{"formula": "LiF (lithium fluoride)", "sg": "Fm-3m", "xc": "r2SCAN's bands and phonons, by Fröhlich's formula", "Fröhlich polaron coupling constant for the carrier type with stronger coupling, using phonons from r2SCAN": 11}
{"formula": "sodium lanthanum oxide (Na3LaO3)", "sg": "Pm-3m", "xc": "r2SCAN's bands and phonons, by Fröhlich's formula", "Fröhlich polaron coupling constant for the carrier type with stronger coupling, using phonons from r2SCAN": 5.7}